Within PBEsol (partly with r2SCAN force constants) + T-matrix and Boltzmann transport, interstitial Ti in 3C-SiC [F-43m] (charge +4, no free-carrier scattering) (remark: the same calculation in r2SCAN missed its lab check on dopants that give free carriers; the defect's scattering is probably a little low; may not be converged in the phonon mesh; from a small supercell, whose images affect the defect strongly) is found to have a lattice thermal conductivity at 300 K for a defect concentration of 1 × 10¹⁷ cm⁻³ of 481 W/(m K), a 300 K lattice thermal conductivity at a defect density of 1E18 cm-3 of 469 W/(m K), a phonon contribution to the thermal conductivity at 300 K with 1 × 10¹⁹ defects per cm³ of 386 W/(m K), a κL at 300 K with 1 × 10²⁰ defects/cm³ of 209 W/(m K) and a phonon thermal conductivity at 300 K and a defect density of 1 × 10²¹ cm⁻³ of 85.8 W/(m K).